Calculated properties

DFT-PBEsol run on LiCdInSe3 (space group Cm), (010) surface, 10.5 Å film finished: electron affinity = 4.2 eV
r2SCAN+rVV10 run on tetragonal CaMgGe(100) (space group P4/nmm, tetragonal), t_film = 13.1 Å finished: electron affinity = 3.1 eV
hybrid DFT (HSE06) run on trigonal MgBe2N2(10-11) (space group P-3m1, trigonal), t_film = 9.1 Å finished: electron affinity = 1.0 eV
N12 run on tetragonal Li2RaSiS4(100) (space group I-42m, tetragonal), t_film = 9.9 Å finished: electron affinity = 2.8 eV
hybrid DFT (HSE06) run on tetragonal RbCaCl3(100) (space group P4/mbm, tetragonal), t_film = 7.4 Å finished: electron affinity = 1.6 eV
DFT-PBEsol run on GaF3, (10-10)-oriented film, ~7 Å thick, outermost F replaced by H finished: electron affinity = 3.5 eV
hybrid DFT (HSE06) run on trigonal CsGeBiBr6(11-20) (space group P312, trigonal), t_film = 7.3 Å finished: electron affinity = 3.5 eV
r2SCAN+D3(BJ)-ATM run on tetragonal Cd4HgTe5(100) (space group I-4m2, tetragonal), t_film = 9.2 Å finished: electron affinity = 3.9 eV
hybrid DFT (HSE06) run on monoclinic AgCdInSe3(010) (space group Cm, monoclinic), t_film = 4.3 Å finished: electron affinity = 3.7 eV
r2SCAN+D3(BJ)-ATM run on monoclinic InAlTe3(010) (space group Cc, monoclinic), t_film = 12.9 Å finished: electron affinity = 4.2 eV
DFT (LDA) run on orthorhombic CsAlCl4(100) (space group Pnma, orthorhombic), t_film = 5.8 Å finished: electron affinity = 2.3 eV
DFT (LDA) run on CaPtP (space group Pmc21), (110) surface, 11.5 Å film finished: electron affinity = 3.8 eV